Computed values

[DFT-r2SCAN] Pnma Rh2Si(010) with 7.5 O atoms per nm², deposited at random and annealed, ensemble average over 2 supercells, each 80 Å² in surface area: average Rh-O bonding distance, added atoms to substrate atoms = 2.08 angstrom, average Si-O bonding distance, added atoms to substrate atoms = 1.65 angstrom